With r2SCAN+U, we obtain for CoPdCl4 (P2_1/m, No. 11) a largest atomic moment of 2.68 μB, a magnetisation of 0.00 T and a lead of parallel spins over the best other order of -2 meV per magnetic atom. Calculations on RbB2F7 (Imm2, No. 44) with r2SCAN0 yield a theoretical band gap of 11.23 eV.